When VCo<sub>2</sub>Ge in #139 is calculated with r²SCAN+rVV10, the theoretical bandgap energy is 0.00 eV.
We ran PBEsol+SOC on a (0001)-oriented slab of RhPd (~9 Å thick ({0001} of the parent hexagonal lattice), outermost Pd replaced by Ni) and found that its electronic density of states near the Fermi level (within about 0.2 eV) is 2.144 states/eV per atom, its maximum atom-resolved spin moment is 0.625 μB and its largest orbital moment magnitude on any atom is 0.066 μB.
We ran optB86b-vdW+SOC on vanadium disulfide in #136 and found that its electronic density of states near the Fermi level (within about 0.4 eV) is 0.826 states/eV per atom.
When the (101) surface of La3V2N6 in I4/mmm (7.6 Å film) is calculated with HSE06 (remark: doubtful: it includes the strain energy of another functional's geometry), the γ<sub>surf</sub> is 1.22 J m-2.